Simulation summary

At the r2SCAN+rVV10 level, C5H3NI2 (space group Fmm2) shows a hole effective mass along the b axis of 0.48 m0, a mh* along a of 1.7 m0 and a m*h,∥c of 5.8 m0. At the r2SCAN+rVV10 level, Rb4AgBr3 (space group Cmmm) shows a m*h,∥c of 0.76 m0 and a hole effective mass along the b axis of 23 m0. At the r²SCAN level, LaTa3O9 (space group C2/m) shows a hole effective mass at 11° from the c* axis of 2.2 m0, a hole effective mass along the b axis of 3.1 m0 and a hole effective mass at 11° from the a axis of 3.2 m0. According to r2SCAN+rVV10, PbInNpBr6 (space group P-31c) has a hole effective mass in the ab plane of 17 m0. According to r2SCAN+rVV10, CsSmTiS4 (space group P21/m) has a hole effective mass along the b axis of 0.55 m0, a hole effective mass at 8 degrees from the direction perpendicular to the bc plane of 4.6 m0 and a hole effective mass at 8° from the c axis of 14 m0. At the r²SCAN level, BaMgF4 (space group Cmc21, No. 36) shows a mh* along a of 5.0 m0, a m*h,∥c of 14 m0 and a hole effective mass along the b axis of 36 m0. At the r²SCAN level, Ta2O2(SO4)3 (space group Pna21, No. 33) shows a m*h,∥c of 27 m0, a mh* along a of 31 m0 and a hole effective mass along the b axis of 47 m0. According to r2SCAN+U, Rb3Zn2NiF9 (space group P-3m1, No. 164) has a hole effective mass in the ab plane of 1.3 m0 and a m*h,∥c of 1.3 m0. At the r²SCAN level, Na2UNpN4 (space group P2/m, No. 10) shows a hole effective mass along the b axis of 0.97 m0. At the r²SCAN level, K2Ag2TeO6 (space group C2/m, No. 12) shows a mh* along a of 4.1 m0 and a hole effective mass along the b axis of 5.4 m0. At the r2SCAN+rVV10 level, Cs2Rb2CdP2 (space group R-3m, No. 166) shows a hole effective mass in the ab plane of 2.1 m0 and a m*h,∥c of 21 m0. At the r2SCAN+U+rVV10 level, Cs2WOCl5 (space group I4mm, No. 107) shows a hole effective mass in the ab plane of 10 m0 and a m*h,∥c of 11 m0.